Calculated properties

DD-PBE0 on HSE06 geometries gives Fe in an interstitial position (Fe_{i}) in m-HfO2 (charge +1, spin 3/2, about Ci symmetry, nucleus: O with 1 Fe at 2.04 Å and 3 Hf at 2.12 to 2.16 Å, 2.04 Å from the atom with the most spin, mean of 2 alike) an isotropic ¹⁷O hyperfine coupling a of -11.8 MHz, an axial ¹⁷O hyperfine coupling b (A∥ = a + 2b) of -1.94 MHz, a quadrupole coupling eQVzz/h of ¹⁷O of 1.66 MHz and a net spin on the atom (in its Voronoi cell) of 0.041 electrons.
HSE predicts that the Ge–N complex (Ge_{Si}–N_{O}) in low quartz (SiO2) (charge 0, spin 1/2, about C1 symmetry, nucleus: O with 1 Si at 1.62 Å and 1 Ge at 1.73 Å, 2.85 Å from the atom with the most spin) has an isotropic ¹⁷O hyperfine coupling a of -1.15 MHz, an axial ¹⁷O hyperfine coupling b (A∥ = a + 2b) of -2.35 MHz, a quadrupole coupling eQVzz/h of ¹⁷O of -6.44 MHz, a field-gradient asymmetry η of 0.31, a net spin on the atom (in its Voronoi cell) of 0.010 electrons and a net p spin on the atom (in its PAW sphere) of 0.009 electrons.
PBEsol on HSE06 geometries gives a vacancy of O in theta-Al2O3 [C2/m] (charge +1, spin 1/2, on the O site with 3 Al at a mean 1.83 Å, about Cs symmetry, nucleus: O with 3 Al at 1.75 to 1.89 Å, 3.18 Å from the atom with the most spin, mean of 2 alike) (remark: this charge is never the stable one) an isotropic ¹⁷O hyperfine coupling a of -10.6 MHz, an axial ¹⁷O hyperfine coupling b (A∥ = a + 2b) of -2.31 MHz, a quadrupole coupling eQVzz/h of ¹⁷O of 2.50 MHz and a net spin on the atom (in its Voronoi cell) of 0.027 electrons.